Simulation summary

amorphous SiO2 with 4.1 OH per nm², reaction O-[C4H12NSi]* + HfCp(OMe)3 → O-Hf(C5H5)(OMe)2* + [C4H12NSi]OMe (HfCp(OMe)3 = (cyclopentadienyl)trimethoxohafnium) at a full inhibitor layer of bis(dimethylamino)dimethylsilane (bound by SiMe2(NMe2)2 + H* → SiC4H12N* + C2H7N; 2.1 per nm²), less one molecule per cell,, 1.45 nm² cell, gas at 10 Pa by transition-state theory on HSE06-D3(BJ)//r²SCAN+rVV10 (remark: not checked against measurements; from a constrained structure, not a true saddle; one patch of a glass that a learned potential made; the reference layer relaxed to a lower form; the slab has a lower form; with estimated vibrations) -> log10[k(250 °C)/s⁻¹] for the adsorbed precursor state reacting -7.5
amorphous InGaZnO4, O atom (bonded to 1 In, 1 Ga and 3 Zn; 3.32 Å from the defect) at an O vacancy (charge +2; the missing O was bonded to 1 Ga and 3 Zn; nearest metals Zn at 2.1 Å, Zn at 2.6 Å, Zn at 2.7 Å, Ga at 2.9 Å and In at 3.5 Å) by r2SCAN meta-GGA (remark: not checked against measurements; a learned potential made the glass; without the cell's charged background, about 0.2 eV higher per unit of positive charge; with the core hole its sign may differ) -> initial-state contribution to the O 1s binding energy shift from the average over O atoms in the defect-free film 0.42 eV, initial-state contribution to the O 1s binding energy shift, referenced to the same atom with no defect present 0.20 eV
(0001) face of bare ruthenium, ordered monolayer of the phosphonic acid C6H7O3P (R-PO(OH)2 → RPO3H* + ½ H2, R = phenyl), 4.54 molecules/nm², 2 per cell by BEEF-vdW on rev-vdW-DF2 geometries (remark: this kind of calculation missed its lab check; such changes were mostly too negative) -> work function change upon coating -2.58 eV
a-HfO₂ (6.7 OH/nm²), reaction O-H* + HfCl4 → O-HfCl3* + HCl at a full inhibitor layer of butylphosphonic acid (bound by BuPO3H2 + OH* → PC4H10O3* + H2O; 3.3 per nm²), less one molecule per cell,, A = 1.19 nm² per cell by HSE06-D3(BJ)//r²SCAN+rVV10 (remark: not checked against measurements; one patch of a glass that a learned potential made) -> overall energy change of reaction from isolated reactants to isolated products -1.43 eV